| compound | symmetry | functional | remark | harmonic average of the effective mass of holes over crystal directions [m_0] |
|---|---|---|---|---|
| Sc₆AlN₇ | C2/m | PBE | doubtful: the gap is so narrow that the bands may be inverted | 0.367 |